crystal  space group  functional  result
AgPdZr2F11  C2/m  r²SCAN  mean Bader charge (Ag) 0.85 e; mean Bader charge (Pd) 1.42 e; mean Bader charge (Zr) 2.89 e; mean Bader charge (F) -0.73 e
Sn3P2Se6  P-3  r2SCAN+rVV10  mean Bader charge (Sn) 0.97 e; mean Bader charge (P) 0.28 e; mean Bader charge (Se) -0.58 e
Sr2GaCmO5  Fmmm  r²SCAN  mean Bader charge (Sr) 1.59 e; mean Bader charge (Ga) 1.82 e; mean Bader charge (Cm) 2.06 e; mean Bader charge (O) -1.41 e
MgPdZn11  C2/m  r²SCAN  mean Bader charge (Mg) 1.61 e; mean Bader charge (Pd) -0.90 e; mean Bader charge (Zn) -0.06 e